Calculated properties

β-Ga₂O₃(100) with an AuCu₃ overlayer by r²SCAN -> interface energy 1.58 J m⁻²
InP(001) with a ScIn₃ overlayer by r²SCAN -> interface energy 0.14 J m⁻²
4H-SiC(000-1) with a ZrPt₃ overlayer by r²SCAN -> interface energy 1.27 J m⁻²
Si(111) with a Sc₅Si₃ overlayer, with interfacial Sr by r²SCAN -> interface energy 0.63 J m⁻²
Cd on AlGaN2(0001) by r²SCAN -> interface energy 1.16 J m⁻²
CdTe(001) with a NiGe overlayer by r²SCAN -> interface energy 1.15 J m⁻²
HfW2 on GaP(001) by r²SCAN -> interface energy 0.27 J m⁻²
AuGa2 on 3C-SiC(110) by r²SCAN -> interface energy 1.82 J m⁻²
Nb3Au2 on CdZnTe2(001) by r²SCAN -> interface energy 0.89 J m⁻²
diamond(001) with a Ru overlayer by r²SCAN -> interface energy 4.17 J m⁻²
TiCu2Al on Ga2AsSb(110) by r²SCAN -> interface energy 0.47 J m⁻²
AlSb(001) with a Ti₅Si₃ overlayer by r²SCAN -> interface energy 1.08 J m⁻²
GaN(0001) with an Au₂Pb overlayer by r²SCAN -> interface energy 1.15 J m⁻²
LaRh2 on 4H-SiC(000-1) by r²SCAN -> interface energy 0.78 J m⁻²
V3B2 on SiGe(001) by r²SCAN -> interface energy 1.50 J m⁻²
Ge(001) with a V₃Si overlayer by r²SCAN -> interface energy 0.84 J m⁻²